stannite Ag₂CdGeSe₄ (space group No. 121) was studied in r2SCAN+rVV10, where its bulk modulus equals 55 GPa. BAs (space group No. 194) (treated as non-magnetic) was studied in r2SCAN+rVV10, where its formation energy equals 0.33 eV per atom. The (111) surface of Sc₄NiZn (space group No. 216) (treated as non-magnetic) was studied in r²SCAN, where its surface energy equals 1.34 J/m². Within r2SCAN+rVV10, K₂BaSnTe₄ (space group No. 121) is found to have a magnetic moment of 0.00 μB per atom.